Calculated properties

Crystal; Symmetry; Case; Method; Remark; Net magnetic moment [μB/atom]; measured
PdCrSe4; P2/m; spins alternating (010) planes; r2SCAN+rVV10; -; 0.00; -
CrMgH6; No. 148; -; OFR2; -; 0.28; -
Ti2ScAs; No. 63; -; r2SCAN+SOC; -; 0.39; -
DyCsO2; No. 166; -; DFT (r2SCAN); -; 1.25; -
hcp Ni; P63/mmc; -1% biaxial strain in the (10-10) plane; LDA (VWN); -; 0.59; unstrained Ni (fcc, Fm-3m): saturation moment per atom 0.61 μB (298 K)
Pt2UGe2; No. 139; -; DFT (PBEsol); -; 0.00; -
Cu2NiFe; No. 119; on the lattice of FePtCu2; DFT (PBEsol); -; 0.90; -
Co5Fe; Cmmm; on the lattice of Cu5Fe; hybrid DFT (HSE06); doubtful: the cell isn't fully relaxed; 2.13; -
Mn2CaCs2Te4; No. 12; +1.6% biaxial strain in the (010) plane; DFT (r2SCAN); -; 0.00; -
Ag3Fe; No. 221; -; DFT (r2SCAN); "not the ground state; doubtful: the run may have ended in a false, metastable or unconverged electronic or spin state"; 0.79; -
V2Se3; No. 163; on the lattice of Cr2Se3; DFT (r2SCAN); -; 0.80; -
TiCo; Pm-3m; -; DFT (PBEsol); -; 0.35; -
Pt2Ni3Ru; No. 156; -; BLYP; -; 0.29; -
Pb2Ir3Co3Ca4; No. 166; +2% biaxial strain in the (0001) plane; DFT (r2SCAN); -; 0.39; -
Pt5Cr; No. 123; -; mBEEF; -; 0.41; -
Al4Co5; No. 139; -; DFT (r2SCAN); -; 0.81; -